First-principles data

DFT (r2SCAN) gives a neutral N-site vacancy (V(N)) (next to 2 Hf and 4 Zr) in ordered Hf0.75Zr0.25N (P4/mmm) (pure-element reservoirs, 32-atom supercell) a formation energy of 3.29 eV.
PET-MAD-S 1.6 (machine-learned potential) gives HfZr3Si4C8 (Cm) a formation energy of -0.17 eV per atom.